First-principles data

Calculations on CsCl (P6_3/mmc, no. 194) with PBE yield a total energy with respect to the CsCl structure type of -10.15 meV/atom.
Calculations on FeSi-type RuSi (P213) with LDA yield a total energy with respect to the CsCl structure type of 11.62 meV/atom.